| formula | symmetry | case | method | result | experiment |
|---|---|---|---|---|---|
| 2H-CuAlO2 | P63/mmc | temperature: 300, grain: 1000 | Boltzmann equation in r²SCAN | average lattice thermal conductivity at room temperature from the Boltzmann transport equation with r2SCAN 63.88 W m⁻¹ K⁻¹; lattice thermal conductivity along the least conductive direction at room temperature (BTE, r2SCAN) 55.22 W m⁻¹ K⁻¹; κL anisotropy (max/min) at room temperature from the r²SCAN phonon BTE 1.47; mean relative phonon linewidth at room temperature (BTE, r2SCAN) 1.39 %; off-diagonal fraction κOD/κL at room temperature (BTE, r2SCAN) 0.35 %; isotropically averaged lattice contribution to the thermal conductivity at room temperature for a crystallite size of 1000 nm (Boltzmann equation, r2SCAN functional) 50.02 W m⁻¹ K⁻¹ | CuAlO2 (delafossite, R-3m): thermal conductivity 3.5 W/(m K) (298 K) |
| BiNaSeTe | R3m, #160 | temperature: 300 | Boltzmann equation in r²SCAN | average lattice thermal conductivity at room temperature from the Boltzmann transport equation with r2SCAN 1.01 W m⁻¹ K⁻¹; lattice thermal conductivity along the least conductive direction at room temperature (BTE, r2SCAN) 0.61 W m⁻¹ K⁻¹; κL anisotropy (max/min) at room temperature from the r²SCAN phonon BTE 2.00; mean relative phonon linewidth at room temperature (BTE, r2SCAN) 7.10 %; off-diagonal fraction κOD/κL at room temperature (BTE, r2SCAN) 18.54 % | - |
| O2PtZn | P4_2/mmc, #131 | temperature: 300 | Boltzmann equation in r²SCAN | average lattice thermal conductivity at room temperature from the Boltzmann transport equation with r2SCAN 31.18 W m⁻¹ K⁻¹; lattice thermal conductivity along the least conductive direction at room temperature (BTE, r2SCAN) 14.50 W m⁻¹ K⁻¹; κL anisotropy (max/min) at room temperature from the r²SCAN phonon BTE 2.73; mean relative phonon linewidth at room temperature (BTE, r2SCAN) 0.53 %; off-diagonal fraction κOD/κL at room temperature (BTE, r2SCAN) 0.69 % | - |
| ordered Hg0.75Zn0.25S | I-42m, #121 | temperature: 300 | Boltzmann equation in r²SCAN | average lattice thermal conductivity at room temperature from the Boltzmann transport equation with r2SCAN 0.59 W m⁻¹ K⁻¹; lattice thermal conductivity along the least conductive direction at room temperature (BTE, r2SCAN) 0.55 W m⁻¹ K⁻¹; κL anisotropy (max/min) at room temperature from the r²SCAN phonon BTE 1.13; mean relative phonon linewidth at room temperature (BTE, r2SCAN) 6.34 %; off-diagonal fraction κOD/κL at room temperature (BTE, r2SCAN) 24.56 % | - |
| SiS2 | I-4 | temperature: 300 | Boltzmann equation in r²SCAN | average lattice thermal conductivity at room temperature from the Boltzmann transport equation with r2SCAN 1.74 W m⁻¹ K⁻¹; lattice thermal conductivity along the least conductive direction at room temperature (r2SCAN) 0.89 W m⁻¹ K⁻¹; lattice thermal conductivity anisotropy κ_max/κ_min at room temperature (r2SCAN) 3.8; mean fractional phonon linewidth ⟨Γ/ω⟩ at room temperature from r²SCAN 2.1 %; off-diagonal fraction κOD/κL at room temperature (BTE, r2SCAN) 21.59 % | - |
| AgCd2GaTe4 | I-42m, #121 | temperature: 300 | Boltzmann equation in r²SCAN+rVV10 | average lattice thermal conductivity at room temperature from the Boltzmann transport equation with r2SCAN 2.06 W m⁻¹ K⁻¹; lattice thermal conductivity along the least conductive direction at room temperature (BTE, r2SCAN) 2.04 W m⁻¹ K⁻¹; κL anisotropy (max/min) at room temperature from the r²SCAN phonon BTE 1.03; mean relative phonon linewidth at room temperature (BTE, r2SCAN) 2.99 %; off-diagonal fraction κOD/κL at room temperature (BTE, r2SCAN) 4.40 % | - |
| AgCuMg2Sb2 | I-4c2, #120 | temperature: 300 | Boltzmann equation in r²SCAN+rVV10 | average lattice thermal conductivity at room temperature from the Boltzmann transport equation with r2SCAN 0.93 W m⁻¹ K⁻¹; lattice thermal conductivity along the least conductive direction at room temperature (BTE, r2SCAN) 0.89 W m⁻¹ K⁻¹; κL anisotropy (max/min) at room temperature from the r²SCAN phonon BTE 1.06; mode-averaged phonon linewidth normalized by frequency at room temperature in r2SCAN with van der Waals corrections 3.9 %; relative coherence contribution to the lattice thermal conductivity at room temperature (dispersion-corrected r2SCAN) 23 % | - |
| MoReS3Cl | P-1 | temperature: 300 | Boltzmann equation in r²SCAN+rVV10 | average lattice thermal conductivity at room temperature from the Boltzmann transport equation with r2SCAN 25.40 W m⁻¹ K⁻¹; mean relative phonon linewidth at room temperature (BTE, r2SCAN) 0.38 %; off-diagonal fraction κOD/κL at room temperature (BTE, r2SCAN) 0.53 % | - |